Task: estimate the optB88-vdW//rev-vdW-DF2 result for the reaction SiHOC(CH3)(CHC(CH3)(O))* → acac* + SiH* on Mo(111) (acac: acetylacetonate) (remark: not checked against measurements).
Answer: reaction energy for separately adsorbed reactants and products -0.52 eV

Task: estimate the r²SCAN+rVV10//rev-vdW-DF2 result for the reaction SiCl3N(CH3)2* → N(CH3)2* + SiCl3* on Si-terminated MnP-type RhSi(011) (axes b < a < c) (remark: not checked against measurements).
Answer: reaction energy for separately adsorbed reactants and products -0.67 eV

Q: What does r²SCAN+rVV10 give for the reaction SiH2Cl2(g) → SiHCl2* + H* (dissociative adsorption) at facing atoms of two dimer rows (bare Si and bare Si) on bare silicon (001) wafer surface, 2×1 reconstructed (periodic surface cell, 2.36 nm²) (remark: not checked against measurements; a state with two lone dangling bonds may have a lower, spin-polarized form)?
A: The ΔE_rxn from the separated reactants to the product is -2.19 eV.

Task: estimate the RPBE//rev-vdW-DF2 result for the surface step SiH4* + Cl* → SiH3* + HCl* on the Ni/Si-terminated (111) face of NiSi (remark: not checked against measurements).
Answer: reaction energy for separately adsorbed reactants and products 0.62 eV

Task: estimate the rev-vdW-DF2//r²SCAN+rVV10 result for the reaction [C4H9O3P]H* + Hf(NEtMe)4 → [C4H9O3P]Hf(NEtMe)3* + HNEtMe (Hf(NEtMe)4 = tetrakis(ethylmethylamido)hafnium) at a full inhibitor layer of butylphosphonic acid (bound by BuPO3H2 + OH* → PC4H10O3* + H2O; 3.3 per nm²), less one molecule per cell, on a-HfO2 with a surface OH coverage of 6.7 per nm² (simulation cell cross-section 1.19 nm²) (remark: not checked against measurements; one patch of a glass that a learned potential made; other bonds change too).
Answer: reaction energy from the separated reactants to the adsorbed products -0.82 eV

Q: What does rev-vdW-DF2//r²SCAN+rVV10 give for the reaction RuO4 → RuO3* + O* at a full inhibitor layer of hexafluoroacetylacetone (enol) (bound by Hhfac → C5HO2F6* + ½ H2; 2.5 per nm²) on clean (0001) surface of ruthenium (simulation cell cross-section 1.57 nm²) (remark: not checked against measurements; other bonds change too)?
A: The reaction energy from the separated reactants to the adsorbed products is -3.67 eV.

Task: estimate the ωB97M-V//r²SCAN+rVV10 result for the reaction [C4H9O3P]H* + Hf(NMe2)4 → [C4H9O3P]Hf(NMe2)3* + HNMe2 (Hf(NMe2)4 = tetrakis(dimethylamido)hafnium) at a full inhibitor layer of butylphosphonic acid (bound by BuPO3H2 + OH* → PC4H10O3* + H2O; 0.7 per nm²) on methylated amorphous SiO2 (a model of SiOCH), with 2.8 Si-CH3 and 1.4 OH per nm² (1.45 nm² cell) (remark: not checked against measurements; one patch of a glass that a learned potential made; the slab may have a lower form).
Answer: reaction energy from the separated reactants to the adsorbed products -2.73 eV and reaction energy including product desorption, relative to the separated reactants -1.82 eV

Q: What does rev-vdW-DF2//r²SCAN+rVV10 give for the reaction H* + H* → H2(g) (recombinative desorption) at the two atoms of one dimer (Si-H and Si-H) on otherwise bare Si(001)-2×1 with one Ge atom in the nearest like top site that isn't bonded to the site (periodic surface cell, 2.36 nm²) (remark: not checked against measurements)?
A: The ΔE_rxn (separated products) is 1.79 eV, the energy change of reaction up to the adsorbed products is 1.73 eV and the desorption energy of the gaseous product is 0.07 eV.

Q: What does rev-vdW-DF2//r²SCAN+rVV10 give for the reaction MoO2Cl2 → MoO2Cl* + Cl* on bare cubic TaN(100), distorted (1.54 nm² cell) (remark: not checked against measurements; a structure isn't fully relaxed; its electronic state is in doubt; the ideal slab's distortion is peculiar to this cell; the product is barely a minimum)?
A: The reaction energy from the separated reactants to the adsorbed products is -4.95 eV.

Task: estimate the optB88-vdW//rev-vdW-DF2 result for CoH(PF3)2* dissociation to Co(PF3)2* + H* on the CoAl(110) surface exposing both Al and Co (remark: this method puts whole depositions too far uphill).
Answer: reaction energy for separately adsorbed reactants and products -0.25 eV

Task: estimate the rev-vdW-DF2 result for the formation of CH2C* and an adsorbed hydrogen atom from CH3C* on silicon-terminated C49-type TiSi2(021) (Miller indices for a < c < b) (remark: not checked against measurements).
Answer: reaction energy for separately adsorbed reactants and products 0.35 eV

Q: What does r²SCAN on r²SCAN+rVV10 geometries give for the reaction Si-H + H2 → Si-H + H2 of one molecule with one Si-H bond in hydrogenated amorphous SiCN with 39 atomic percent hydrogen (simulated as Si36N22C28H54) (on average for 3 bonds taken as representative) (remark: the same calculation in r2SCAN+rVV10 missed its lab check on reaction energies; the glass is a bond-switching model; an exchange, so it measures only a rearrangement of the glass)?
A: The energy of reaction (referenced to the free gas and pristine glass, with the byproduct desorbed to the gas phase, negative when favorable) is 0.00 eV.

Q: What does RPBE//r²SCAN+rVV10 give for the reaction BuCN → C5H8N* + H* (by C-H scission, on the surface's metal atoms; BuCN = pentanenitrile) on clean TiN (100) facet (simulation cell cross-section 1.16 nm²) (remark: not checked against measurements)?
A: The reaction energy from the separated reactants to the adsorbed products is 0.75 eV.

Q: What does rev-vdW-DF2//r²SCAN+rVV10 give for the reaction OH* + EtOH → OEt* + H2O (EtOH = ethanol) on Cu2O(100) with 5.6 bridging OH per nm² (a model of copper's native oxide) (1.43 nm² cell) (remark: not checked against measurements)?
A: The reaction energy from the separated reactants to the adsorbed products is -0.52 eV, the reaction energy including product desorption, relative to the separated reactants is -0.14 eV and the desorption energy of the gaseous by-product is 0.38 eV.

Q: What does r²SCAN+rVV10 give for the reaction Mo(cht)(CO)3 → Mo(cht)(CO)2* + CO* (Mo(cht)(CO)3 = tricarbonyl(cycloheptatriene)molybdenum) at a full inhibitor layer of bis(dimethylamino)dimethylsilane (bound by SiMe2(NMe2)2 → SiC4H12N* + C2H6N*; 1.3 per nm²) on clean (110) surface of tungsten (simulation cell cross-section 1.48 nm²) (remark: not checked against measurements; a spectator ligand has slipped on or left its metal; the inhibitors move aside, over an unknown barrier)?
A: The reaction energy from the separated reactants to the adsorbed products is -2.88 eV.

Task: estimate the rev-vdW-DF2 on r²SCAN+rVV10 geometries result for the reaction Ta-N + HF → Ta-F + H-N of one molecule with one Ta-N bond in a-Ta3N5 (one representative bond, d(Ta–N) = 2.07 Å, forming ∠Ta–N–Ta = 103° and 121°, attacked Ta bound to 5 N, leaving N to 3 Ta) (remark: the same calculation in r2SCAN+rVV10 missed its lab check on reaction energies; a learned potential made the glass; other bonds change too; the search is unsure in glasses with a metal; the molecule splits at another bond first; the attacked bond doesn't fully break).
Answer: energy of the product minus that of the free molecule plus the empty glass -0.52 eV

Task: estimate the RPBE//rev-vdW-DF2 result for the reaction SiH3OC(CH3)(CHC(CH3)(O))* → acac* + SiH3* on Rh(211) (acac: acetylacetonate) (remark: not checked against measurements; a lower, chelated state may have been missed; a bond is so stretched that an adsorbate may be little more than its pieces).
Answer: reaction energy for separately adsorbed reactants and products -1.61 eV

Task: estimate the RPBE//rev-vdW-DF2 result for CH2NH2* → CH2NH* + H* on Ir(111) (remark: not checked against measurements).
Answer: reaction energy for separately adsorbed reactants and products 0.27 eV

Task: estimate the r²SCAN+rVV10 result for the reaction [CH2O3S]H* + RuO4 → [CH2O3S]ORuO2(OH)* at a full inhibitor layer of methanesulfonic acid (bound by MeSO3H → CH3SO3* + ½ H2; 5.4 per nm²) on clean (111) surface of copper (simulation cell cross-section 1.48 nm²) (remark: not checked against measurements; the reference layer relaxed to a lower form).
Answer: reaction energy from the separated reactants to the adsorbed products -1.19 eV

Q: What does RPBE//rev-vdW-DF2 give for the elementary step SiClF* + * → SiCl* + F* on NiSi2(111) with Si termination (remark: not checked against measurements)?
A: The reaction energy for separately adsorbed reactants and products is -0.16 eV.

Task: estimate the HSE06-D3(BJ)//r²SCAN+rVV10 result for the reaction Ru(tmm)(CO)3 → Ru(tmm)(CO)2* + CO (Ru(tmm)(CO)3 = tricarbonyl(trimethylenemethane)ruthenium) at a full inhibitor layer of 3-hexyne (bound by hexyne + H* → C6H11*; 3.0 per nm²), less one molecule per cell, on hydroxylated ZrO2(-111) in the monoclinic phase, with 4.5 bridging OH/nm² (simulation cell cross-section 1.33 nm²) (remark: not checked against measurements; the reference layer relaxed to a lower form).
Answer: reaction energy from the separated reactants to the adsorbed products 1.11 eV

Q: What does r²SCAN+rVV10 give for the reaction Mo(PhEt)* + H2 → Mo(H2)* + PhEt (with further changes of bonds, with the co-reactant's H-H bond parted) on amorphous Si3N4 with 4.3 NH2 and 4.3 NH per nm², carrying the product of Mo(PhEt)2 → Mo(PhEt)* + PhEt (simulation cell cross-section 1.16 nm²) (remark: not checked against measurements; its edge-sharing tetrahedra may be unusually reactive; one patch of a glass that a learned potential made; other bonds change too; the precursor's own reaction is doubtful; the slab has a lower form)?
A: The reaction energy from the separated reactants to the adsorbed products is 0.29 eV, the reaction energy including product desorption, relative to the separated reactants is 0.91 eV and the desorption energy of the gaseous by-product is 0.62 eV.